Within r2SCAN+rVV10+SOC, Cu2ZnAlTe4 (space group I-42m) is found to have a near-Fermi-level density of states (DOS, window half-width ≈ 0.4 eV) of 0.426 states/eV per atom.
Bi on the Ti site (site 1 of 4) in Ti7NbN8 (space group R-3m) (with 14.3% bismuth) was studied in SOGGA, where its near-Fermi-level density of states (DOS, window half-width ≈ 0.4 eV) equals 0.371 states/eV per atom.
Within r2SCAN+D3(BJ)-ATM, VAgAl2 (space group P4/mmm) is found to have a near-Fermi-level density of states (DOS, window half-width ≈ 0.4 eV) of 0.404 states/eV per atom.
Within r2SCAN+SOC, a neutral Sn vacancy (site 1 of 5) in La3ScSn12 (space group P4/mmm) (32-atom cell) is found to have a near-Fermi-level density of states (DOS, window half-width ≈ 0.4 eV) of 0.524 states/eV per atom.
A neutral Ta-on-Te antisite (site 3 of 4) in Ta2WSe2Te4 (space group P3m1) (36-atom cell) was studied in rVV10 (remark: doubtful: the cells may differ in a second way, such as a distortion that only some of them made, so their differences needn't come from the stated change), where its near-Fermi-level density of states (DOS, window half-width ≈ 0.4 eV) equals 0.505 states/eV per atom.
Sc2MnGe2 (space group P4/mbm) was studied in HISS (remark: not the ground state), where its near-Fermi-level density of states (DOS, window half-width ≈ 0.4 eV) equals 0.312 states/eV per atom, its spin polarisation near the Fermi level equals -13.27 % and its maximum site-projected spin moment equals 4.467 Bohr magnetons.
Within r2SCAN+SOC, Cu on the Ga site in Ba3Ga2Al3 (space group P63/mmc) (1 out of 8) is found to have a near-Fermi-level density of states (DOS, window half-width ≈ 0.4 eV) of 0.413 states/eV per atom.
Within r²SCAN, Ta on the Nb site in NbMo2CrC2 (space group P3m1) (1 out of 4) (remark: doubtful: the average over energy may be far from the value at the Fermi level itself, and can even change the other way) is found to have a near-Fermi-level density of states (DOS, window half-width ≈ 0.4 eV) of 0.551 states/eV per atom.
Within rMS-RPBEl, B2 TiRu is found to have a near-Fermi-level density of states (DOS, window half-width ≈ 0.4 eV) of 0.247 states/eV per atom.
Within r²SCAN, Hg on the Ga site in CuGaSn2O6 (space group R3) (1 out of 4) is found to have a near-Fermi-level density of states (DOS, window half-width ≈ 0.4 eV) of 0.553 states/eV per atom.
ScIr2In (space group P4/mmm) was studied in r2SCAN+SOC, where its near-Fermi-level density of states (DOS, window half-width ≈ 0.4 eV) equals 0.223 states/eV per atom.
SrCa2Cu3O6 (space group C2/m) was studied in GGA-PBEsol, where its near-Fermi-level density of states (DOS, window half-width ≈ 0.4 eV) equals 0.194 states/eV per atom, its shear modulus (VRH average) equals 70.83 GPa, its modulus of elasticity (Hill average) equals 179.7 GPa, its Γ-point frequency of the computational cell's topmost phonon branch equals 570.0 cm⁻¹, its ΔH_mix relative to SrCuO2 (P4/mmm) and CaCuO2 (P4/mmm) equals 8.557 meV/atom and its polycrystalline Poisson's ratio ν (Hill average) equals 0.268.